Computed values

gaseous Sn(OMe)2 (name: dimethoxotin) was studied in ωB97M-V//ωB97X-D3(BJ), where its change in the cation's energy on relaxing from the neutral's geometry (the cation is rearranged) equals -1.03 eV and its change in the anion's energy on relaxing from the neutral's geometry equals -0.28 eV.

A Ga atom (bonded to 4 O; 3.62 Å from the defect) at interstitial H (charge -1; as a hydroxyl; nearest metals Zn at 2.4 Å, Ga at 2.4 Å, Ga at 2.9 Å, Ga at 3.1 Å and Ga at 3.6 Å) in amorphous gallium-zinc oxide (5:1 Ga:Zn) was studied in LAK on r2SCAN geometries (remark: such values missed their lab check; a learned potential made the glass; metals trap two of the electrons, and in HSE06 such forms are almost never as stable as charge +1; includes a lasting rearrangement of the glass), where its quadrupole coupling C_Q of ⁷¹Ga equals -13.5 MHz.

The reaction Ru(tmm)(CO)3 → Ru(tmm)(CO)2* + CO* (Ru(tmm)(CO)3 = tricarbonyl(trimethylenemethane)ruthenium) at a full inhibitor layer of iodoethane (bound by EtI → C2H4* + I* + ½ H2; 2.5 per nm²) on bare Ru(0001) surface (1.57 nm² supercell, gas pressure 10 Pa) was studied in transition-state theory on r2SCAN+rVV10 (remark: not checked against measurements; from a constrained structure, not a true saddle; the inhibitors move aside, over an unknown barrier; the top may be a constrained point on the way into the layer; with estimated vibrations), where its log10 of the net rate per site in s⁻¹, ignoring competing reactions (150 °C) equals -7.4, its log10 of the net rate per site in s⁻¹, ignoring competing reactions (250 °C) equals -6.1 and its log10 of the net rate per site in s⁻¹, ignoring competing reactions (350 °C) equals -5.3.

Within ωB97M-V//ωB97X-D3(BJ), dissociative electron attachment to gas-phase H<sub>2</sub>NCH<sub>2</sub>CH<sub>2</sub>NH<sub>2</sub> yielding H⁻ and NH<sub>2</sub>CH<sub>2</sub>CH<sub>2</sub>NH (parent molecule: ethylenediamine) (remark: not checked against measurements) is found to have a thermochemical threshold energy at 0 K of 3.42 eV.